Computed values

Crystal	Symmetry	Case	Method	Remark	Result
Rh	Fm-3m, no. 225	S interstitial at the 60° 1/2⟨110⟩ dislocation, 1/2⟨110⟩(111) slip system, dislocation line along ⟨110⟩, one defect every 8.0 Å along the dislocation	r²SCAN on PBEsol geometries	this method missed its lab check in other metals	defect–dislocation binding energy, positive for attraction 2.03 eV
GaAs	F-43m, no. 216	Mg substituting for Ga at the Ga-core Lomer edge dislocation, Burgers vector 1/2⟨110⟩, line along ⟨110⟩, glide plane (001), core structure: 5/7 ring, one defect per 16.0 Å of line	r²SCAN	this method missed its lab check in Si; includes the potential of a charged line, which depends on the cell; the crystal between the cell's cores is strongly sheared	segregation energy to the dislocation with EF at VBM + 0.24 eV, sign chosen so that positive means attraction 0.41 eV; segregation energy to the dislocation with EF at VBM + 0.37 eV, sign chosen so that positive means attraction 0.41 eV
Ir	Fm-3m, no. 225	Ta solute substituting for Ir at the edge dislocation with Burgers vector 1/2⟨110⟩, 1/2⟨110⟩(111) slip system, dislocation line along ⟨112⟩, one defect every 9.4 Å along the dislocation	r²SCAN on PBEsol geometries	this method missed its lab check in other metals	defect–dislocation binding energy, positive for attraction 0.69 eV
Al	Fm-3m, no. 225	Mo solute substituting for Al at the edge dislocation with Burgers vector 1/2⟨110⟩, 1/2⟨110⟩(111) slip system, dislocation line along ⟨112⟩, one defect every 9.8 Å along the dislocation	GGA-PBEsol	the same calculation in r2SCAN missed its lab check; only the best place tried, as it's hardly bound or is repelled	defect–dislocation binding energy, positive for attraction -0.03 eV
Mo	Im-3m, no. 229	substitutional Ge (Mo site) at the mixed-character 1/2⟨111⟩ dislocation with 71° between line and Burgers vector, 1/2⟨111⟩(110) slip system, dislocation line along ⟨111⟩, one defect every 8.1 Å along the dislocation	GGA-PBEsol	the same calculation in r2SCAN missed its lab check in other metals	defect–dislocation binding energy, positive for attraction 0.86 eV
Cu	Fm-3m, no. 225	Hf solute substituting for Cu at the edge dislocation with Burgers vector 1/2⟨110⟩, 1/2⟨110⟩(111) slip system, dislocation line along ⟨112⟩, one defect every 8.7 Å along the dislocation	RPBE on PBEsol geometries	the same calculation in r2SCAN missed its lab check	defect–dislocation binding energy, positive for attraction 0.42 eV
Si	Fd-3m	interstitial Mg at the 90° Shockley partial, Burgers vector 1/6⟨112⟩, line along ⟨110⟩, glide plane (111), core structure: glide set, with the double-period reconstruction, one defect per 15.4 Å of line	HSE06 on r²SCAN geometries	the same calculation in r2SCAN missed its lab check	segregation energy to the dislocation with EF at VBM + 0.09 eV, sign chosen so that positive means attraction 0.71 eV; segregation energy to the dislocation with EF at VBM + 0.97 eV, sign chosen so that positive means attraction 1.22 eV
SiC	P63mc	N on C's site at the C core of the basal 30° Shockley partial, 4H polytype, Burgers vector 1/3⟨1-100⟩, line along ⟨11-20⟩, glide plane (0001), core structure: glide set, with its core atoms paired along the line, one defect per 12.3 Å of line	dielectric-dependent r²SCAN hybrid on r²SCAN geometries	the same calculation in r2SCAN missed its lab check in Si	defect–dislocation interaction energy at EF = Eg/2 above the VBM, attraction counted as positive, charge 0 at the core and +1 in bulk 1.72 eV
Ta	Im-3m	interstitial B at the 1/2⟨111⟩ screw dislocation, Burgers vector 1/2⟨111⟩, line along ⟨111⟩, one defect per 8.5 Å of line	GGA-PBEsol	the same calculation in r2SCAN missed its lab check	defect–dislocation binding energy, positive for attraction 0.69 eV
GaN	P63mc	interstitial Li at the threading edge (a-type) dislocation, Burgers vector 1/3⟨11-20⟩, line along [0001], glide plane (1-100), core structure: 5/7 ring, one defect per 10.4 Å of line	HSE06 on r²SCAN geometries	the same calculation in r2SCAN missed its lab check in Si	Eb to the dislocation (q = +1, Eb > 0 attractive) 1.79 eV
Ru	P63/mmc, no. 194	palladium on the ruthenium site at the prism-plane a-type edge dislocation, b = 1/3⟨11-20⟩, line direction [0001], slip plane (1-100), one defect per 8.5 Å of dislocation line	r²SCAN on PBEsol geometries	this method missed its lab check in other metals	defect–dislocation binding energy, positive for attraction 0.90 eV
Ge	Fd-3m, no. 227	N interstitial at the 30° Shockley partial dislocation, Burgers vector 1/6⟨112⟩, line along ⟨110⟩, glide plane (111), core structure: glide set, with its core atoms paired along the line, one defect per 16.1 Å of line	r²SCAN	this method missed its lab check in Si	Eb to the dislocation (q = -1, Eb > 0 attractive) 1.59 eV
W	Im-3m, no. 229	Mo solute substituting for W at the edge dislocation with Burgers vector 1/2⟨111⟩, 1/2⟨111⟩(110) slip system, dislocation line along ⟨112⟩, one defect every 7.7 Å along the dislocation	GGA-PBEsol	the same calculation in r2SCAN missed its lab check	defect–dislocation binding energy, positive for attraction 0.13 eV
C	Fd-3m, no. 227	B_C at a Lomer edge dislocation, Burgers vector 1/2⟨110⟩, line along ⟨110⟩, glide plane (001), core structure: 5/7 ring, one defect per 10.1 Å of line	HSE06 on r²SCAN geometries	the same calculation in r2SCAN missed its lab check in Si; the crystal between the cell's cores is strongly sheared	Eb to the dislocation (q = -1, Eb > 0 attractive) 1.63 eV
Nb	Im-3m, no. 229	H on an interstitial site at the 1/2⟨111⟩ dislocation of screw character, 1/2⟨111⟩ dislocation, line along ⟨111⟩, one defect every 8.5 Å along the dislocation	r²SCAN on PBEsol geometries	this method missed its lab check in other metals	defect–dislocation binding energy, positive for attraction 0.02 eV